With DFT-LDA, we obtain for ZrCoZn (P-62m) a calculated band gap of 0.00 eV.

With TM, we obtain for the NiCu₂Sn₄(001) surface (C2/m, no. 12) (film 10.3 angstroms in thickness) a calculated band gap of 0.00 eV.

Calculations on TlHF₂ (I4/mcm, no. 140) with HSE06 hybrid DFT yield a calculated band gap of 4.84 eV.

With MS-B86bl, we obtain for Ti₆ZnAl (Pm-3, no. 200) a calculated band gap of 0.00 eV.